reaction Mo((CH3)3CNH)((CH3)3CN)N* + H* → Mo((CH3)3CN)N* + (CH3)3CNH2* on Mo/N-terminated β-Mo2N(001) / optB88-vdW//rev-vdW-DF2 (remark: this method puts whole depositions too far uphill; the program warned about an electronic state) / reaction energy (each species adsorbed separately) 0.81 eV
NH3* → NH2* + H*, Al/Cu-terminated θ-CuAl2(101) / rev-vdW-DF2 (remark: not checked against measurements) / reaction energy (each species adsorbed separately) -0.33 eV
W(C2H4)Cl5(a) → WCl5(a) + C2H4(a) on the tungsten (110) surface / r²SCAN+rVV10//rev-vdW-DF2 (remark: this method puts whole depositions too far uphill) / reaction energy (each species adsorbed separately) -3.85 eV
otherwise clean Ge(001)-2×1, reaction Br* + H* → HBr(g) (recombinative desorption) at neighbouring atoms of two dimers in one row (Ge-Br and Sn-H), 2.56 nm² cell / r²SCAN+rVV10 (remark: not checked against measurements) / reaction energy (to the separated products) 1.56 eV